Calculated properties

compound; space group; method; result
Sc6Ge2SbTe3; No. 12; DFT-r2SCAN; resistivity times mean free path along worst axis 43.5 ×10⁻¹⁶ Ω m²
Rb3Sm2ErS6; No. 12; r²SCAN+rVV10 shifted to the HSE06 gap; "refractive index at long wavelengths 2.16; electronic permittivity 4.65; refractive index at 589 nm 2.26; birefringence at long wavelengths 0.095; birefringence at 589 nm 0.120; Abbe number 15"
NaSr2Cd2Sb3; Pnma; DFT-HSE06; "calculated least direct gap 0.73 eV; calculated band gap with spin-orbit coupling 0.53 eV; calculated least direct gap with spin-orbit coupling 0.53 eV"
KNa3Pa4O12; Im-3; r²SCAN shifted to the HSE06 gap; "refractive index at long wavelengths 1.93; electronic permittivity 3.73; refractive index at 589 nm 1.97; Abbe number 36; onset of direct absorption at 1 per μm 5.58 eV; calculated onset above band gap 0.57 eV"
Sc8RuBi2; No. 71; DFT-r2SCAN; "states at the Fermi level per eV per atom of its element (Sc 3d) 0.81; states at the Fermi level per eV per atom of its element (Ru 4d) 0.17; states at the Fermi level per eV per atom of its element (Bi 6s) 0.009; states at the Fermi level per eV per atom of its element (Bi 6p) 0.098"
Yb3Pt2Ga9; No. 71; DFT-r2SCAN; "electrons per atom (filled shells, Yb 5d) 2.0; band centre from the Fermi level (filled shells, Yb 5d) -3.92 eV; electrons per atom (filled shells, Yb 4f) 13.7; band centre from the Fermi level (filled shells, Yb 4f) -0.31 eV; electrons per atom (filled shells, Pt 5d) 8.9; band centre from the Fermi level (filled shells, Pt 5d) -3.80 eV"
Y4Pd3Si; No. 25; DFT-r2SCAN; "nearest neighbours (Pd–Si) 2.69 Å; nearest neighbours (Pd–Pd) 2.80 Å; nearest neighbours (Y–Pd) 2.96 Å"
Ba4La2Cu2O9; P-4n2; DFT-r2SCAN; mean electron effective mass 3.40 m_e